First-principles data

At the PBEsol level, La3Cs3TeS5 (Cm) (remark: doubtful) shows a me* of 0.58 m_e.
At the r²SCAN+rVV10 level, Ga5AlTe6 (Cm) (remark: doubtful) shows a me* of 0.25 m_e.
At the optB88-vdW level, ordered AuBr0.5I0.5 (P42cm) (remark: doubtful) shows a me* of 0.47 m_e.
According to r2SCAN, FrLiHgSe2 (I-4m2) has a me* of 0.15 m_e.
At the MGGAC level, Ba4PI5 (C2/m) (remark: doubtful) shows a me* of 0.57 m_e.
At the r²SCAN+D4 level, BSe (boron monoselenide) (P-3m1) shows a me* of 0.35 m_e.
At the PBEsol level, Cd4ZnSe2S3 (C2) shows a me* of 0.09 m_e.
According to PBEsol, Ca2BaBr6 (P-31m) has a me* of 0.34 m_e.
At the r2SCAN level, Ag2BaGeSe2S2 (Fmm2) shows a me* of 0.19 m_e.
At the PBEsol level, Cs2Ti2TeSe3 (P1) (remark: doubtful: the gap is so narrow that the bands may be inverted) shows a me* of 1.45 m_e.
According to LDA, Pd2RbCs3H4 (Amm2) has a me* of 0.36 m_e.
At the r2SCAN level, Cd4S3Te (Cm) shows a me* of 0.13 m_e.
According to r2SCAN, Cs2TeO2F4 (C2/m) has a me* of 0.85 m_e.
At the r2SCAN level, Cs2Rb2AgAuP2 (C2) shows a me* of 0.47 m_e.
According to r2SCAN, InAgCu2P2O8 (C2/m) has a me* of 0.56 m_e.
According to LDA, an isolated sheet of AgBSe2 (P-1) (layer count 2) has a me* of 0.40 m_e.